At the r²SCAN level, Co1 Fe2 Ni3 Pt6 in C2/m shows a density of 15.60 g/cm³, a mean distance to the nearest neighbour of 2.631 Å, a lattice constant a of 9.052 Å, a lattice constant b of 5.464 Å, a lattice constant c of 6.543 Å and a β of the conventional cell of 93.75 °.